Crystal	System	Functional	Remark	Result
the reaction RuCp(CO)2* → Ru(CO)2* + (Cp)* on Ru(0001)	-	rev-vdW-DF2	a much lower path may exist; DFT didn't follow the whole path	breaking Ru-C bond distance at the TS 2.17 Å; abs(ν_imag) at the TS, rigid slab 119 cm-1; net atomic Bader charges summed over the adsorbate in the transition state -0.44 e; E_ZPE(TS) − E_ZPE(IS) -0.10 eV
SiO₂ (amorphous, 4.1 surface OH per nm²)	C atom (in C3H9HfNO; bonded to 3 H and N) of the adsorbed product of the step (O)2Hf(NEtMe)2* + H2O → (O)2Hf(NEtMe)(OH)* + HNEtMe (earlier: Hf(NEtMe)4 binds at O-H and loses NEtMe as HNEtMe, then the grafted group loses NEtMe as HNEtMe to another O-H), at a coverage of 0.69/nm²	r2SCAN ΔSCF on r2SCAN+rVV10 geometries	not checked against measurements; one small patch, and a learned potential made the glass; the surface is metastable, as it has a lower form; the product may have lower forms	ΔBE(C 1s) relative to C bonded to 3 H and 1 N in Hf(NEtMe)4(g) 0.21 eV; initial-state contribution to the C 1s core-level shift relative to C bonded to 3 H and N in gas-phase Hf(NEtMe)4 0.64 eV; C 1s final-state shift vs. C bonded to 3 H and N in TEMAHf vapor -0.43 eV